DFT results

Hg₂KRb₃O₄ in Amm2 | DFT-PBEsol | ΔH_mix relative to K₂HgO₂ (I4/mmm) and Rb₂HgO₂ (I4/mmm): 5.243 meV per atom